First-principles data

Crystal & Space group & System & Theory & Remark & Result \\
\hline
CaSi & Cmcm & Ca on Si's site & LAK + defect scattering theory & not checked against measurements & isotropic average of the dilute-limit defect resistivity per at.% 106 μΩ cm per at.% \\
AuAl & P2_1/m, #11 & Al vacancy (VAl), Al site at Wyckoff position 2e, nearest neighbor is Au at 2.61 Å, cell angle β = 92° & r2SCAN + defect scattering theory & not checked against measurements & isotropic average of the dilute-limit defect resistivity per at.% 13.1 μΩ cm per at.%; dρ_0,a/dc (c → 0) 20.9 μΩ cm per at.%; specific residual resistivity along the b axis (dilute limit) 11.2 μΩ cm per at.%; specific residual resistivity along the c axis (dilute limit) 7.08 μΩ cm per at.% \\
TaSi2 (tantalum disilicide) & P6_222, #180 & substitutional Pt impurity at the Ta site (PtTa) & PBEsol + defect scattering theory & not checked against measurements & isotropic average of the dilute-limit defect resistivity per at.% 82.7 μΩ cm per at.% \\
CoSi (cobalt monosilicide) & P2_13, #198 & substitutional P impurity at the Si site (PSi) & r2SCAN + defect scattering theory & not checked against measurements; only the initial slope, as a whole at.% may add far less; may not be converged with the cell's size & residual resistivity per atomic percent in the dilute limit 50.2 μΩ cm per at.% \\
VSi2 & P6222 & Pt on Si's site & PBEsol + defect scattering theory & not checked against measurements; only the initial slope, as a whole at.% may add far less & isotropic average of the dilute-limit defect resistivity per at.% 63.4 μΩ cm per at.% \\
Ru (elemental ruthenium) & P6_3/mmc, #194 & O interstitial (O(i)) & r2SCAN + defect scattering theory & - & isotropic average of the dilute-limit defect resistivity per at.% 6.50 μΩ cm per at.%; dρ_0,a/dc (c → 0) 7.17 μΩ cm per at.%; specific residual resistivity along the c axis (dilute limit) 5.17 μΩ cm per at.% \\
Rh (elemental rhodium) & Fm-3m, #225 & Y at a substitutional site (YRh) & PBEsol + defect scattering theory & - & residual resistivity per atomic percent in the dilute limit 3.11 μΩ cm per at.% \\
Ni2Al3 & P-3m1, #164 & Al self-interstitial (Al(i)) & LAK + defect scattering theory & not checked against measurements & isotropic average of the dilute-limit defect resistivity per at.% 4.15 μΩ cm per at.% \\
Os2Al3 & I4/mmm, #139 & Al vacancy (VAl), 2a sublattice of Al & PBEsol + defect scattering theory & not checked against measurements; spin-orbit coupling would change it & isotropic average of the dilute-limit defect resistivity per at.% 32.5 μΩ cm per at.% \\
Mo3Si (trimolybdenum silicide) & Pm-3n, #223 & Mo self-interstitial (Mo(i)), displacing one Si atom from its lattice site & LAK + defect scattering theory & not checked against measurements; less reliable, as a host atom has left its site & residual resistivity per atomic percent in the dilute limit 48.4 μΩ cm per at.% \\
IrSi & Pnma & Ir on Si's site & r2SCAN + defect scattering theory & not checked against measurements; the crystal distorts easily, so it may depend on the cell; only the initial slope, as a whole at.% may add far less; may depend on the cell's size; may not be converged with the cell's size & isotropic average of the dilute-limit defect resistivity per at.% 208 μΩ cm per at.%; dρ_0,a/dc (c → 0) 408 μΩ cm per at.%; specific residual resistivity along the b axis (dilute limit) 37.6 μΩ cm per at.%; specific residual resistivity along the c axis (dilute limit) 179 μΩ cm per at.% \\
NiSi2 (nickel disilicide) & Fm-3m, #225 & substitutional P impurity at the Si site (PSi) & RPBE + defect scattering theory & not checked against measurements; the real crystal may never be dilute in its defects & residual resistivity per atomic percent in the dilute limit 4.21 μΩ cm per at.% \\
W (wolfram) & Im-3m, #229 & Ta at a substitutional site (TaW) & PBEsol + defect scattering theory & spin-orbit coupling would change it & residual resistivity per atomic percent in the dilute limit 0.373 μΩ cm per at.% \\
TiSi2 & Fddd & interstitial N, with a the shortest axis and c the longest & r2SCAN + defect scattering theory & not checked against measurements & isotropic average of the dilute-limit defect resistivity per at.% 13.1 μΩ cm per at.%; dρ_0,a/dc (c → 0) 13.7 μΩ cm per at.%; specific residual resistivity along the b axis (dilute limit) 12.9 μΩ cm per at.%; specific residual resistivity along the c axis (dilute limit) 12.8 μΩ cm per at.% \\
Mo (molybdenum) & Im-3m, #229 & B interstitial (B(i)) & LAK + defect scattering theory & - & residual resistivity per atomic percent in the dilute limit 5.58 μΩ cm per at.% \\
W5Si3 & I4/mcm & off-center N on Si's site, the 8h Si site & LAK + defect scattering theory & not checked against measurements; spin-orbit coupling would change it; another form has nearly the same energy & isotropic average of the dilute-limit defect resistivity per at.% 49.7 μΩ cm per at.% \\
Mo3Al & Pm-3n, #223 & Mo self-interstitial (Mo(i)) & RPBE + defect scattering theory & not checked against measurements & residual resistivity per atomic percent in the dilute limit 74.0 μΩ cm per at.% \\
Cu & Fm-3m & interstitial N & LAK + defect scattering theory & - & residual resistivity per atomic percent in the dilute limit 9.47 μΩ cm per at.% \\
CuAl & C2/m, #12 & H substituting for Cu in an off-center position, Cu (2a) site, unit cell with β = 125° & PBEsol + defect scattering theory & not checked against measurements & isotropic average of the dilute-limit defect resistivity per at.% 5.15 μΩ cm per at.% \\
ZrSi2 & Cmcm & off-center Cl on Zr's site & LAK + defect scattering theory & not checked against measurements; may not be converged with the cell's size & isotropic average of the dilute-limit defect resistivity per at.% 93.5 μΩ cm per at.% \\
Al3Ni & Pnma, #62 & Al self-interstitial (Al(i)), displacing one Ni atom from its lattice site & r2SCAN + defect scattering theory & not checked against measurements; less reliable, as a host atom has left its site & isotropic average of the dilute-limit defect resistivity per at.% 19.9 μΩ cm per at.%; dρ_0,a/dc (c → 0) 22.8 μΩ cm per at.%; specific residual resistivity along the b axis (dilute limit) 17.4 μΩ cm per at.%; specific residual resistivity along the c axis (dilute limit) 19.4 μΩ cm per at.% \\
Ni3Si (trinickel silicide) & Pm-3m, #221 & N substituting for Si in an off-center position & LAK + defect scattering theory & not checked against measurements; another form has nearly the same energy & residual resistivity per atomic percent in the dilute limit 54.1 μΩ cm per at.% \\
HfAl & Cmcm, #63 & Hf self-interstitial (Hf(i)), displacing one Al atom from its lattice site & r2SCAN + defect scattering theory & not checked against measurements; less reliable, as a host atom has left its site; may depend on the cell's size & isotropic average of the dilute-limit defect resistivity per at.% 51.8 μΩ cm per at.%; dρ_0,a/dc (c → 0) 22.3 μΩ cm per at.%; specific residual resistivity along the b axis (dilute limit) 70.7 μΩ cm per at.%; specific residual resistivity along the c axis (dilute limit) 62.4 μΩ cm per at.% \\
CoSi2 & Fm-3m & interstitial Si, having pushed one Co off its site & RPBE + defect scattering theory & not checked against measurements; less reliable, as a host atom has left its site & residual resistivity per atomic percent in the dilute limit 15.2 μΩ cm per at.% \\